Simulation summary

1. rhombohedral ordered LiTa0.5Nb0.5O3 (R-3, rhombohedral): MACE-MPA-0+D3(BJ) (machine-learned potential) (remark: without LO-TO splitting) highest zone-center phonon 899 cm-1